Computed values

The reaction GeH2* → Ge* + H2(g) (elimination from an adsorbed fragment; the group's H leaves with one of its own H atoms) bridging neighbouring atoms of two dimers in one row (Si and Si) on otherwise clean Si(001)-(2×1) surface (2.36 nm² surface cell) was studied in transition-state theory on RPBE//r2SCAN+rVV10 (remark: not checked against measurements; a state with two lone dangling bonds may have a lower, spin-polarized form), where its log10 of the rate constant of crossing the barrier in s⁻¹ (400 °C) equals 1.9, its log10 of the rate constant of crossing the barrier in s⁻¹ (600 °C) equals 4.6, its log10 of the rate constant of crossing the barrier in s⁻¹ (800 °C) equals 6.3 and its log10 of the rate constant of crossing the barrier in s⁻¹ (1000 °C) equals 7.5.